DFT results

first intermediate in the aqueous cleavage of the Si-O bond of Si(OH)2-O in the ring Si(OH)2O(Si(OH)2O)3 (a cluster model of SiO2) by HF with H3O⁺, 3 further explicit waters, etchant at 1 mol/L, its parts already together, associative path; at this point: adduct by ωB97M-V/SMD//B3LYP-D4 → Wiberg bond order between the central Si and the leaving O 0.67, intrinsic atomic orbital partial charge on the central silicon atom 1.95 e, leaving-oxygen IAO charge -1.01 e, Wiberg bond index of the newly formed Si–F bond 0.48
TiN (100), bare, reaction [C6H6N]* + Ru(C6H6)(chd) → [C6H6N]Ru(C6H6)* + chd (Ru(C6H6)(chd) = (benzene)(1,3-cyclohexadiene)ruthenium) at a full inhibitor layer of aniline (bound by aniline → C6H6N* + ½ H2; 4.5 per nm²), less one molecule per cell,, cell footprint 1.78 nm² by r2SCAN+rVV10 (remark: an unconfirmed saddle; its electronic state is in doubt) → r‡(Ru–N) for the reacting atoms 2.21 Å, d(Ru–C)_TS, shortest of 4 reacting pairs 2.13 Å, rTS(Ru–C), longest of 4 reacting contacts 2.83 Å
the aqueous cleavage of the Si-O bond of SiF2-O in the ring SiF2O(SiH2O)2 (a cluster model of strained SiO2) by acid hydrolysis with H3O⁺, 3 further explicit waters, etchant at 1 mol/L, associative path by ωB97M-V/C-PCM//B3LYP-D4 (remark: this method missed its lab check; the change with temperature is unreliable; probably too high, as the hydronium must stay beside the bond) → log10 of the Eyring rate constant per bond (s⁻¹) at 80 °C and 1 M etchant -0.7, log10 of the Eyring rate constant per bond (s⁻¹) at 160 °C and 1 M etchant 0.0
SiI2CH2CHCH2* → CH2CHCH2* + SiI2* on Si-terminated PtSi(011) (b < a < c) by optB88-vdW//rev-vdW-DF2 (remark: the same calculation in rev-vdW-DF2 missed its lab check; a lower path, on which other bonds change too, may exist) → activation energy from the adsorbed reactant 1.26 eV